According to GGA-PBEsol, trigonal I1 O6 Pb1 Sc1 (space group P312) has an effective mass of electrons of 0.69 m_e.
According to HISS, trigonal Be3 Hg5 S6 Se2 (space group P3m1) has an effective mass of electrons of 0.15 m_e.
According to r²SCAN, Ba4SbTe2Cl (space group I4/mmm) (remark: doubtful) has an effective mass of electrons of 0.39 m_e.
At the GGA-PBEsol level, rhombohedral Ba2 Br1 Li1 O2 (space group R-3m) shows an effective mass of electrons of 0.45 m_e.
According to GGA-PBEsol, LaTiBiO6 (space group P312) has an effective mass of electrons of 0.58 m_e.
According to GGA-PBEsol, monoclinic CsAlTe₂ (cesium aluminum telluride) (space group C2) has an effective mass of electrons of 0.83 m_e.
According to GGA-PBEsol, Cd2Hg2ZnS5 (space group I-4m2) has an effective mass of electrons of 0.06 m_e.
At the PBEsol+U level, monoclinic As1 Na1 O6 Ti2 (space group C2/m) shows an effective mass of electrons of 1.20 m_e.